DFT results

structural model 2 of the Si(111)/SiO2 interface, Si dangling bond (backed by three Si, a centre of the Pb family) near the interface, 1.1 Å from interface 2 on the Si side; TASK (remark: one site in one model; the same calculation in HSE06 failed its lab check); Fermi energy relative to the Si VBM at which charge states 0 and -1 are equally stable: 0.70 eV
near-interface dangling-bond defect on a Si atom bonded to three other Si atoms, in Al-doped HfO2/SiO2 on (001) silicon, in the silicon layer, 0.7 Å away from interface 4 with SiO2, bottom (001) face; r²SCAN (remark: one site in one model; one charge is only metastable; the same calculation in HSE06 failed its lab check); Fermi energy relative to the Si VBM at which charge states +1 and 0 are equally stable: -0.15 eV
oxygen vacancy (V_O) in the vicinity of the Al2O3/Si(001) interface, Al2O3 on the top face of Si(001), site bonded to 2 Al plus 1 Si in the amorphous Al2O3, 1.4 Å from interface 1; TASK (remark: one site in one model; one charge is only metastable; a lower structure may be missing; the same calculation in HSE06 missed its lab check); Fermi energy relative to the Si VBM at which charge states +2 and +1 are equally stable: -0.25 eV
a Si dangling bond (backed by two Si and one O) near the interface of Al2O3/SiO2 on Si(001), 0.6 Å into the Si from interface 1, the upper (001) face of Si against SiO2; HISS (remark: one site in one model; one charge is only metastable; the same calculation in HSE06 failed its lab check); Fermi energy relative to the Si VBM at which charge states 0 and -1 are equally stable: 1.48 eV
H_i close to the Si(001)–Si3N4 boundary, 0.3 Å into the Si from interface 2, bonded to 1 N at charge +1, bonded to 1 N at charge -1; r²SCAN (remark: one site in one model; the H stays a proton, with its electrons on the stack's own atoms; the same calculation in HSE06 missed its lab check); Fermi energy relative to the Si VBM at which charge states +1 and 0 are equally stable: 0.55 eV
O vacancy near the interface of a Hf0.5Zr0.5O2 and SiO2 bilayer on Si(001), Hf0.5Zr0.5O2 outermost, 0.8 Å into the amorphous SiO2 from interface 3, the second interface of SiO2 with Hf0.5Zr0.5O2, at a site bonded to 1 Hf + 1 Si + 1 Zr; TASK (remark: one site in one model; a metastable level in HSE06; not converged with the cell's size; the same calculation in HSE06 missed its lab check); Fermi energy relative to the Si VBM at which charge states +2 and +1 are equally stable: 0.23 eV
Si dangling bond back-bonded to three Si atoms near the HfO2/Si(001) interface, 0.6 Å below the upper HfO2/Si(001) interface (interface 1), in the Si; HSE (remark: one site in one model; this method failed its lab check); Fermi energy relative to the Si VBM at which charge states 0 and -1 are equally stable: 0.85 eV; distance of the (0/-1) trap level below EC of Si: 0.27 eV; (0/-1) charge transition level above the VBM of amorphous HfO2: 3.03 eV; CTL (0/-1) depth below the a-HfO2 CBM: 2.52 eV
missing Si atom close to the Si4O5N2/Si(001) heterointerface, depth 1.8 Å in Si (interface 2), site coordinated by 4 Si; HISS (remark: one site in one model; includes a wider rearrangement of the stack; the same calculation in HSE06 missed its lab check); Fermi energy relative to the Si VBM at which charge states +2 and 0 are equally stable: 0.06 eV